YAgS2 in Pnma, P on S's site | r2SCAN+rVV10 | room-temperature width of the acceptor's emission band 0.38 eV | defect's Huang-Rhys factor 16.2
hexagonal LiRaAl<sub>4</sub>O<sub>6</sub>N in P6<sub>3</sub>mc | r²SCAN | volume 12 Å³/atom
cubic BaPt<sub>3</sub>Se<sub>4</sub> in Pm-3n | a learned potential, on a structure that the potential relaxed and DFT didn't | volume by a learned potential, on a structure that it relaxed and DFT didn't 21.85 Å³ per atom | formation energy by a learned potential, on a structure that it relaxed and DFT didn't -0.659 eV per atom | energy above rivals by a learned potential, on a structure that it relaxed and DFT didn't 190 meV per atom
(1 0 3) tetragonal CsPt<sub>2</sub>P<sub>2</sub> surface in I4/mmm | r2SCAN+rVV10 | work function 3.7 eV